HSE06 on r2SCAN geometries gives a Ga atom (bonded to 4 O; 3.34 Å from the defect) at interstitial H (charge +1; as a hydroxyl; nearest metals Ga at 2.4 Å, In at 2.6 Å, Zn at 2.8 Å, Ga at 3.2 Å and Zn at 3.3 Å) in low-density amorphous InGaZnO<sub>4</sub> (4.75 g/cm³) (remark: such values missed their lab check; a learned potential made the glass) a quadrupole coupling C_Q of ⁷¹Ga of 16.9 MHz.
LAK on r2SCAN geometries gives a Ga atom (bonded to 5 O; 3.95 Å from the defect) at interstitial H (charge +1; as a hydroxyl; nearest metals Ga at 2.4 Å, Ga at 2.4 Å, Ga at 2.7 Å, Ga at 2.7 Å and Ga at 2.7 Å) in amorphous Ga<sub>2</sub>O<sub>3</sub> (remark: such values missed their lab check; a learned potential made the glass) a quadrupole coupling C_Q of ⁷¹Ga of 11.8 MHz.
DFT-r2SCAN gives a Ga atom (neighbours O at 1.84, 1.86, 1.87, 1.88 and 2.14 Å; nearest metal Zn at 3.05 Å; 2.36 Å from the defect) at interstitial H (charge +1; as a hydroxyl; nearest metals Ga at 2.4 Å, In at 2.4 Å, Zn at 2.5 Å, Ga at 2.6 Å and Ga at 2.9 Å) in amorphous multicomponent oxide with In, Ga and Zn cations in a mole ratio of 2:3:1 (remark: such values missed their lab check; a learned potential made the glass) a quadrupole coupling C_Q of ⁷¹Ga of -8.1 MHz and a field-gradient asymmetry η of 0.58.
LAK on r2SCAN geometries gives a Ga atom (bonded to 5 O; 2.59 Å from the defect) at interstitial H (charge +1; as a hydroxyl; nearest metals Zn at 2.4 Å, Ga at 2.6 Å, Ga at 2.6 Å, Zn at 2.8 Å and Zn at 2.8 Å) in amorphous Ga-Zn oxide (Ga:Zn = 5:1) (remark: such values missed their lab check; a learned potential made the glass) a quadrupole coupling C_Q of ⁷¹Ga of -16.7 MHz.
HSE06 on r2SCAN geometries gives a Ga atom (bonded to 5 O at 1.87 to 2.18 Å) in amorphous Ga-Zn-O with Ga:Zn = 2:1 (no defects, quench #2) (remark: such values missed their lab check; a learned potential made the glass; the sign means little, as η is near 1) a quadrupole coupling C_Q of ⁷¹Ga of 14.1 MHz.
r2SCAN with semicore states predicts that a Ga atom (bonded to 5 O at 1.86 to 2.00 Å) in amorphous multicomponent oxide with In, Ga and Zn cations in a mole ratio of 1:2:1 (no defects, quench #3) (remark: such values missed their lab check; a learned potential made the glass) has a quadrupole coupling C_Q of ⁷¹Ga of 15.6 MHz.
HSE06 on r2SCAN geometries gives a Ga atom (bonded to 4 O; to 5 O without the defect; 3.67 Å from the defect) at an O vacancy (charge 0; the missing O was bonded to 1 In, 1 Ga and 1 Zn; nearest metals Zn at 1.5 Å, Ga at 1.6 Å, In at 2.5 Å, Ga at 3.1 Å and Ga at 3.1 Å) in amorphous multicomponent oxide with In, Ga and Zn cations in a mole ratio of 1:3:2 (remark: such values missed their lab check; a learned potential made the glass) a quadrupole coupling C_Q of ⁷¹Ga of -27.2 MHz.
LAK on r2SCAN geometries predicts that a Ga atom (bonded to 4 O at 1.78 to 1.93 Å) in amorphous In-Ga-O with In:Ga = 1:1 (no defects, quench #3) (remark: such values missed their lab check; a learned potential made the glass; the sign means little, as η is near 1) has a quadrupole coupling C_Q of ⁷¹Ga of -21.8 MHz.
DFT-r2SCAN predicts that a Ga atom (neighbours O at 1.83, 1.87 and 1.88 Å; H at 1.59 Å; nearest metal In at 2.87 Å; 1.59 Å from the defect) at an O vacancy holding one H (charge +1; as H on metal; the missing O was bonded to 1 In and 2 Ga; nearest metals Ga at 1.9 Å, Ga at 2.0 Å, In at 2.3 Å, In at 3.3 Å and Ga at 3.5 Å) in amorphous In-Ga-O with In:Ga = 1:2 (remark: such values missed their lab check; a learned potential made the glass) has a quadrupole coupling C_Q of ⁷¹Ga of -21.3 MHz and a field-gradient asymmetry η of 0.45.
LAK on r2SCAN geometries predicts that a Ga atom (bonded to 4 O; 3.22 Å from the defect) at interstitial H (charge -1; as a hydroxyl; nearest metals Zn at 2.3 Å, Ga at 2.5 Å, Zn at 2.6 Å, In at 2.8 Å and Zn at 2.9 Å) in amorphous multicomponent oxide with In, Ga and Zn cations in a mole ratio of 4:2:3 (remark: such values missed their lab check; a learned potential made the glass; it may ionize in a larger cell; metals trap two of the electrons, and in HSE06 such forms are almost never as stable as charge +1; includes a lasting rearrangement of the glass) has a quadrupole coupling C_Q of ⁷¹Ga of 10.0 MHz.
HSE06 on r2SCAN geometries gives a Ga atom (bonded to 4 O at 1.80 to 1.92 Å) in amorphous In-Ga-Zn oxide (In:Ga:Zn = 2:2:1) (defect-free, quenched sample 3) (remark: such values missed their lab check; a learned potential made the glass) a quadrupole coupling C_Q of ⁷¹Ga of 21.3 MHz.
r2SCAN with semicore states predicts that a Ga atom (bonded to 4 O at 1.81 to 1.90 Å) in amorphous multicomponent oxide with In, Ga and Zn cations in a mole ratio of 4:1:1 (no defects, quench #3) (remark: such values missed their lab check; a learned potential made the glass) has a quadrupole coupling C_Q of ⁷¹Ga of -17.1 MHz.
LAK on r2SCAN geometries gives a Ga atom (bonded to 4 O; 3.00 Å from the defect) at an O vacancy holding one H (charge +1; as H on metal; the missing O was bonded to 1 In and 2 Zn; nearest metals Zn at 1.8 Å, In at 2.0 Å, Zn at 3.0 Å, Zn at 3.1 Å and Ga at 3.1 Å) in amorphous multicomponent oxide with In, Ga and Zn cations in a mole ratio of 1:1:4 (remark: such values missed their lab check; a learned potential made the glass) a quadrupole coupling C_Q of ⁷¹Ga of 21.8 MHz.